Computed values

amorphous SiO2 with 4.1 OH per nm², band of the symmetric C-H stretch of CH3 bonded to Si (2 modes per cell) at the reacting site after the step O-H* + SiMe3(NC4H8) → O-SiMe2(NC4H8)* + CH4, 1.5 nm² cell by rev-vdW-DF2 (remark: one small patch, and a learned potential made the glass; the product may have lower forms) → average length of the bonds undergoing the stretching vibration 1.102 Å